Simulation summary

diffusion of the pair of substitutional Ge and a vacancy on Si sites in bulk diamond-cubic Si, q = 0 by DD-PBE0 (remark: not checked against measurements) → migration barrier 0.57 eV
α-gallium mononitride, vacancy-assisted diffusion of substitutional As on N sites, path: the lowest for long-range travel, charge +1 by HSE06 (remark: not checked against measurements) → migration barrier 4.59 eV
the Ca adatom on Al-terminated I4/mmm Al4Ca(112), ideal cut, lowest-energy termination by RPBE (remark: the same calculation in r2SCAN missed its lab check on pure metals' adatoms) → migration barrier (along [-110]) 0.61 eV, activation energy of diffusion, formation plus migration (along [-110], stoichiometric crystal at 300 °C) 1.67 eV, migration barrier (across [-110]) 1.14 eV, activation energy of diffusion, formation plus migration (across [-110], stoichiometric crystal at 300 °C) 2.20 eV
diffusion of the O vacancy along the (-111) twin boundary in monoclinic HfO2, q = +2 by DD-PBE0 (remark: not checked against measurements; no finite-size charge correction; the two grains differ in potential) → migration barrier (along [101]) 0.90 eV, migration barrier (in the plane, perpendicular to [101]) 1.08 eV, migration barrier in the easiest direction minus the bulk's 0.07 eV
adsorbed atomic Zr on Al/Zr-terminated Al3Zr(111) (L1_2 structure), bulk-truncated surface by PBEsol (remark: the same calculation in r2SCAN missed its lab check on pure metals' adatoms; its lowest form is Zr on Al's site plus Al adatom; uses lower magnetic states in which it wasn't relaxed) → migration barrier 0.74 eV, activation energy of diffusion, formation plus migration (stoichiometric crystal at 300 °C) 3.29 eV, migration barrier counted from the lowest metastable state on its path 0.16 eV, saddle-point energy relative to the unreconstructed defect 0.39 eV
the Si vacancy on Pd-terminated Fe2P-type Pd2Si(10-11), ideal cut, lowest-energy termination by RPBE (remark: the same calculation in r2SCAN missed its lab check on pure metals' adatoms; a lower path may exist; a lower form of the defect may exist; the crystal distorts easily, so it may depend on the cell) → migration barrier (along [010]) 1.35 eV, activation energy of diffusion, formation plus migration (along [010], stoichiometric crystal at 300 °C) 1.70 eV, migration barrier (across [010]) 1.43 eV, activation energy of diffusion, formation plus migration (across [010], stoichiometric crystal at 300 °C) 1.78 eV
quartz (silicon(IV) oxide) [P3_221, #154], Au_i migration, path: the lowest for long-range travel along one line, charge +1 by PBEsol (remark: not checked against measurements) → migration barrier 0.26 eV
cubic boron monoarsenide [F-43m, #216], H_i migration, path: the lowest for long-range travel, charge +1 by PBEsol (remark: not checked against measurements) → migration barrier 0.56 eV, migration volume (positive if pressure raises the barrier) -3.3 Å³, slope of the migration barrier with tensile biaxial strain in the (001) plane (minimum over orientations) 39 meV/%, slope of the migration barrier with tensile biaxial strain in the (001) plane (maximum over orientations) 52 meV/%, slope of the migration barrier with tensile strain under uniaxial stress along [110] (minimum over orientations) 7 meV/%, slope of the migration barrier with tensile strain under uniaxial stress along [110] (maximum over orientations) 44 meV/%